Computed values

Within GGA-PBEsol, layered LiCrO₂ [R3̄m, rhombohedral] ((0001)-layered antiferromagnetic order) is found to have a ρ of 4.348 g cm⁻³ and a mean distance to the closest neighbouring atom of 2.023 angstrom. Fe4Co8Al3Si [Pm-3m] was studied in GGA-PBEsol, where its electronic DOS in a window of about ±0.4 eV centered on the Fermi energy equals 0.646 states/eV per atom, its spin polarization near the Fermi level equals -33.68 % and its highest spin moment of any atom equals 2.726 Bohr magnetons. the Pd-Ni-Ag-Sn compound Pd₄NiAgSn₂ [P4/nmm, tetragonal] was studied in GGA-PBEsol, where its volume equals 15.5 Å³ per atom. Within MACE-MPA-0 (machine-learned potential), the strontium tin silicide Sr₄Sn₃Si [Pmm2, orthorhombic] (+1.5% uniaxial strain parallel to [001]) is found to have a volume of 33.4 Å³ per atom. Within GGA-PBEsol, wurtz-kesterite Li₂ZnSnS₄ is found to have a formation energy of -0.92 eV atom⁻¹. Within rev-vdW-DF2, HfSnS₃Se [Cm, monoclinic] is found to have a volume of 23.7 Å³ per atom. Within PET-OMAD-S (machine-learned potential), the cadmium mercury zinc telluride CdHgZn₆Te₈ [Cm, monoclinic] is found to have a polycrystalline shear modulus in the Voigt-Reuss-Hill approximation of 19.37 GPa, a Hill Young's modulus EH of 50.89 GPa, an isotropic Poisson ratio (VRH) of 0.314, an aggregate compressional wave velocity VP of 3.431 km/s, a transverse acoustic velocity vT in polycrystalline form of 1.788 km/s and a θD from elastic constants of 192.6 K. the tantalum vanadium germanide TaVGe [I4/mmm, tetragonal] was studied in r2SCAN meta-GGA, where its formation energy equals -0.42 eV atom⁻¹. Ti2Co3Ni2Al3 [P4mm] (at 6 GPa) was studied in GGA-PBEsol (remark: doubtful: the run may have ended in a false, metastable or unconverged electronic or spin state), where its magnetic moment equals 0.00 μB/atom. Ti₄MoGeSi₂ [Imm2, orthorhombic] (biaxial ε∥ = +2.4%, (001) plane) was studied in GGA-PBEsol, where its electronic DOS in a window of about ±0.2 eV centered on the Fermi energy equals 0.628 states/eV per atom, its strain energy per atom equals 8.759 meV per atom and its average in-plane normal stress (+ tensile, − compressive) equals 3.861 GPa. NbSi₂O₆ [P3̄1m, trigonal] ([0001] axis strained by +1.5%, remaining dimensions unchanged) was studied in BLYP, where its calculated VBM–CBM gap equals 0.00 eV. Al₃B₄P₅As₂ [Imm2, orthorhombic] (biaxial ε∥ = -1.5%, (010) plane) was studied in r2SCAN meta-GGA, where its longest Al–neighbour distance in the first coordination sphere equals 2.359 angstrom and its perpendicular strain ε⊥ along the (010) normal equals 0.802 %.